DFT results

* Ag segregated at the Σ7 (321)[1̄11] symmetric tilt grain boundary in fcc Cu, solute coverage of one atom per 0.96 nm²: r2SCAN (remark: only its sign was checked against measurements) change in Griffith work of interfacial separation per solute atom (Rice-Wang, negative if embrittling), solute at the energetically preferred site on either fracture surface -0.28 eV, segregation-induced change in ideal work of fracture per unit area, solute at its most stable site on either fracture surface -0.05 J m⁻²
* C6* (ring) → C6* (chain) on RuAl(100) (Al-terminated), chain-C6: a chain of bare carbon atoms, ring-C6: a ring of bare carbon atoms: harmonic transition-state theory on r²SCAN+rVV10//rev-vdW-DF2 (remark: the same calculation in rev-vdW-DF2 missed its lab check on barriers) log10 of the forward rate constant in s⁻¹ at 200 °C 7.2, log10 of the forward rate constant in s⁻¹ at 300 °C 8.3, log10 of the forward rate constant in s⁻¹ at 400 °C 9.0, log₁₀ of the backward rate constant k_b (s⁻¹) at 300 °C -7.1
* Rh(111) (one adatom), reaction Rh* + 3 Hhfac(g) → Rh(hfac)3(g) + 1.5 H2(g) at the added Rh atom (originally bonded to 3 Rh), surface unit cell of 1.55 nm²: rev-vdW-DF2//r²SCAN+rVV10 (remark: not checked against measurements; its electronic state is in doubt; r2SCAN+rVV10's magnetism here may be an artefact) overall reaction energy, normalized per atom removed -1.14 eV
* bare Si(100), with buckled dimers (p(2×2)), surface Si atom (bonded to 3 Si, and to C of the adsorbate; 0.5 Å below the adsorbate-free surface's top heavy atom) beside intact adsorbed W(CO)6, coverage 0.85 per nm²: r²SCAN on r²SCAN+rVV10 geometries (remark: at best metastable, as a reacted form is lower) initial-state Bader charge of Si (no core hole) 0.46 e, Bader atomic charge q(Si) in the core-hole final state, hole charge counted -0.86 e